Simulation summary

compound; space group; method; result
Y2Rh5GaB2; P4/mbm; r2SCAN; "absorption of a small sphere in water (400 to 700 nm) 14 μm²/μm³; absorption of a small sphere in water (700 to 1350 nm) 5.8 μm²/μm³"
Cs3TlNp2Se6 (cesium thallium neptunium selenide); C2/m, monoclinic; r2SCAN+rVV10; "electron mass (along b) 6.0 m_e; electron mass (at 24° from [101]) 19 m_e"